DFT results

Task: estimate the GGA-PBEsol result for Gd₃RuO₇ (Cmcm) (-0.75% biaxial strain in the (010) plane).
Answer: maximum distance from O to its first-shell neighbors 2.305 Å and strain perpendicular to the (010) plane 0.714 %

Q: What does r²SCAN give for epsilon-Bi2O3 (Pccn) (-2.4% biaxial strain in the (001) plane)?
A: The maximum distance from O to its first-shell neighbors is 2.658 Å and the strain perpendicular to the (001) plane is 0.814 %.

Task: estimate the HSE06 result for gallium vanadate (GaVO₄) (Cmcm).
Answer: maximum distance from O to its first-shell neighbors 2.007 Å

Task: estimate the r2SCAN+D3(BJ) result for AgS₂TaO₇ (Cmcm) (-0.8% biaxial strain in the (100) plane).
Answer: maximum distance from O to its first-shell neighbors 1.923 Å

Task: estimate the HSE06+D3 result for C₂₈H₃₀O₂S₂ (P1̄) (at 4 GPa).
Answer: maximum distance from O to its first-shell neighbors 1.215 Å and ΔV/V_0 -17.71 %

Q: What does HSE06 give for SnSi₄O₉ (C2) (at 4.5 GPa)?
A: The maximum distance from O to its first-shell neighbors is 1.833 Å and the ΔV/V_0 is -3.293 %.

Task: estimate the r²SCAN result for Ba₂HfBiO₆ (P1̄).
Answer: maximum distance from O to its first-shell neighbors 2.233 Å

Q: What does r²SCAN give for TcPt₃O₆ (Cmmm) (-1.5% biaxial strain in the (010) plane)?
A: The maximum distance from O to its first-shell neighbors is 2.518 Å and the strain perpendicular to the (010) plane is 1.508 %.

Task: estimate the HSE06+D3 result for CO2 (Pbcn).
Answer: maximum distance from O to its first-shell neighbors 1.162 Å

Task: estimate the r²SCAN result for Hf₂MoWO₁₀ (Pm) (+0.5% biaxial strain in the (001) plane).
Answer: maximum distance from O to its first-shell neighbors 2.164 Å and strain perpendicular to the (001) plane -0.307 %

Task: estimate the HSE06 result for Ge₂N₂O (Cmc2₁) (-0.75% uniaxial strain along [100]).
Answer: maximum distance from O to its first-shell neighbors 1.749 Å and average strain perpendicular to the loading direction 0.147 %

Q: What does r2SCAN+D3(BJ) give for C16H6N4O4 (P21) (at 6 GPa)?
A: The maximum distance from O to its first-shell neighbors is 1.228 Å and the ΔV/V_0 is -17.80 %.

Q: What does HSE06+D3 give for C₆H₁₀N₂O₄ (Ibam) (at 8 GPa)?
A: The maximum distance from O to its first-shell neighbors is 1.261 Å and the ΔV/V_0 is -16.70 %.

Q: What does r²SCAN give for Sr2Nb2O7 (Cmc21) (-0.8% uniaxial strain along [001])?
A: The maximum distance from O to its first-shell neighbors is 2.244 Å and the average strain perpendicular to the loading direction is 0.223 %.

Q: What does HSE06 give for Sc2VAsO8 (Amm2) (+1.5% biaxial strain in the (001) plane)?
A: The maximum distance from O to its first-shell neighbors is 1.766 Å and the strain perpendicular to the (001) plane is -1.493 %.

Task: estimate the r²SCAN result for strontium aluminate (SrAl₂O₄) (P2₁) (-1% biaxial strain in the (100) plane).
Answer: maximum distance from O to its first-shell neighbors 1.769 Å and strain perpendicular to the (100) plane 0.759 %

Task: estimate the r²SCAN result for La₃NbO₇ (Pnma) (-2.4% biaxial strain in the (100) plane).
Answer: maximum distance from O to its first-shell neighbors 2.437 Å and strain perpendicular to the (100) plane 1.958 %

Task: estimate the r²SCAN result for Ta₃O₈ (Pmma) (-0.75% uniaxial strain along [010]).
Answer: maximum distance from O to its first-shell neighbors 2.123 Å and average strain perpendicular to the loading direction 0.099 %

Task: estimate the r²SCAN result for Mg₄TiSnO₈ (P1̄) (-1.5% biaxial strain in the (001) plane).
Answer: maximum distance from O to its first-shell neighbors 2.223 Å and strain perpendicular to the (001) plane 1.068 %

Task: estimate the r²SCAN result for LaTeO (Cmce) (+1.5% biaxial strain in the (001) plane).
Answer: maximum distance from O to its first-shell neighbors 2.535 Å and strain perpendicular to the (001) plane -1.124 %

Task: estimate the r2SCAN+D3(BJ) result for C4H6N4O3S2 (P-1) (at 6 GPa).
Answer: maximum distance from O to its first-shell neighbors 1.433 Å and ΔV/V_0 -17.79 %

Q: What does HSE06 give for Cd4OS3 (Pmn21) (-3% uniaxial strain along [100])?
A: The maximum distance from O to its first-shell neighbors is 2.224 Å and the average strain perpendicular to the loading direction is 1.068 %.

Q: What does r²SCAN give for HfTa₂VO₈ (C222) (at 6 GPa)?
A: The maximum distance from O to its first-shell neighbors is 2.156 Å and the ΔV/V_0 is -3.557 %.

Q: What does r²SCAN give for Na2Li2TiS2O2 (C2/m) (at 8 GPa)?
A: The maximum distance from O to its first-shell neighbors is 2.057 Å and the ΔV/V_0 is -10.28 %.